DFT results

Hf5Au4 (space group No. 139) was studied in r2SCAN (remark: the magnetic order is undecided), where its magnetization M equals 0.00 μ_B/atom. Within LDA, Ir3PtSn4 (space group No. 31) is found to have a magnetization M of 0.00 μ_B/atom. Within r2SCAN, Ag2TlP2 (space group No. 63) is found to have a magnetization M of 0.00 μ_B/atom. β-CaB4O7 was studied in r2SCAN, where its magnetization M equals 0.00 μ_B/atom. Within PBEsol, α-PbO2-type GeO2 (space group Pbcn) is found to have a magnetization M of 0.00 μ_B/atom. NaZr8Al2Bi4N4 (space group No. 6) was studied in r2SCAN, where its magnetization M equals 0.00 μ_B/atom. Within HSEsol, Sr7Sn23Sb2O32 (space group No. 1) is found to have a magnetization M of 0.00 μ_B/atom. Mg3Be4P4H2 (space group No. 166) was studied in r2SCAN, where its magnetization M equals 0.00 μ_B/atom. Bi4Sb3Br21 (space group No. 146) was studied in r2SCAN+rVV10, where its magnetization M equals 0.00 μ_B/atom. Within r2SCAN, MgSO4 (space group Pnma) is found to have a magnetization M of 0.00 μ_B/atom. Ag5CrF8 (space group No. 14) was studied in r2SCAN (remark: the magnetic order is undecided), where its magnetization M equals 0.21 μ_B/atom. CsCu3Co4Ge2O12 (space group No. 150) was studied in r2SCAN+U, where its magnetization M equals 0.00 μ_B/atom. HfZr3N2 (space group No. 164) was studied in r2SCAN (remark: the magnetic order is undecided), where its magnetization M equals 0.13 μ_B/atom. Within r2SCAN, MoO(PO4) (space group No. 85) is found to have a magnetization M of 0.00 μ_B/atom. Within HSEsol, Pr2ZnO4 (space group No. 138) (remark: 4f moments left out) is found to have a magnetization M of 0.00 μ_B/atom. Within r2SCAN, LaCd11 (space group No. 141) is found to have a magnetization M of 0.00 μ_B/atom. Within HSEsol, Na2HgSiO4 (space group No. 7) is found to have a magnetization M of 0.00 μ_B/atom. Within r2SCAN, VBO4 (space group P21/c) is found to have a magnetization M of 0.00 μ_B/atom. CsSc4Zr3N8 (space group No. 166) was studied in r2SCAN, where its magnetization M equals 0.00 μ_B/atom. SrSc8As4Se6 (space group No. 10) was studied in r2SCAN, where its magnetization M equals 0.00 μ_B/atom. Within r2SCAN, ScHfN2 (space group No. 194) (remark: the magnetic order is undecided) is found to have a magnetization M of 0.05 μ_B/atom. Sc2Zr5GeS14 (space group No. 2) was studied in r2SCAN, where its magnetization M equals 0.00 μ_B/atom. CaHf7C4N4 (space group No. 160) was studied in LDA, where its magnetization M equals 0.00 μ_B/atom. MgSbTe2I (space group R-3m) was studied in r2SCAN+rVV10, where its magnetization M equals 0.00 μ_B/atom. Within r2SCAN, Pd3Cu2 (space group R-3m) is found to have a magnetization M of 0.00 μ_B/atom. Within r2SCAN, Na2Li8O5 (space group No. 12) is found to have a magnetization M of 0.00 μ_B/atom. Within r2SCAN, Mg5Pt6Hg (space group No. 123) is found to have a magnetization M of 0.00 μ_B/atom. Within r2SCAN, Rb2PbS3 (space group C2/m) is found to have a magnetization M of 0.00 μ_B/atom. Within r2SCAN, SrBeF4 (space group Pnma) is found to have a magnetization M of 0.00 μ_B/atom. Ba2La2Bi3 (space group P1) was studied in r2SCAN+rVV10 (remark: the magnetic order is undecided), where its magnetization M equals 0.14 μ_B/atom. Within r2SCAN, GaAl2N3 (space group P3m1) is found to have a magnetization M of 0.00 μ_B/atom. Na3LiP2O7 (space group C2221) was studied in r2SCAN+rVV10, where its magnetization M equals 0.00 μ_B/atom.